Computed values

RPBE//rev-vdW-DF2 gives Si2Cl6 adsorbed on the Si-precovered (13.7 nm⁻²), Co/Si-terminated (100) surface of CoSi (supercell area of 1.17 nm²) (remark: the same calculation in rev-vdW-DF2 missed its lab check on clean surfaces; an adsorbed state may be short-lived; it binds differently on the clean surface) a ΔΔE_ads vs. clean surface (positive = weaker binding) of 0.28 eV.

r2SCAN+rVV10//rev-vdW-DF2 gives MoOCl3 adsorbed on C2H5-precovered Mo(110) with 3.6 C2H5 per nm² (supercell area of 1.12 nm²) (remark: the same calculation in rev-vdW-DF2 missed its lab check on clean surfaces; it may split as it lands; an adsorbed state may be short-lived) a ΔΔE_ads vs. clean surface (positive = weaker binding) of 1.02 eV.